r2SCAN, from the Fermi surface predicts that gamma′-tetrairon mononitride (Pm-3m) has a directionally averaged Drude plasma energy of 3.20 eV.
r2SCAN predicts that LaBiO2Cl2 (P4mm) has a crystal density of 6.49 g/cm³, an E_hull (compound itself excluded from the hull) of 12 meV/atom and an E_coh per atom of 4.87 eV per atom.
r2SCAN+rVV10 predicts that LiLaTe2 (P21/c) has a total magnetic moment per atom of 0.00 μ_B/atom.
PBE predicts that RbMg2Sb2H (P3m1) has a total magnetic moment per atom of 0.00 μ_B/atom.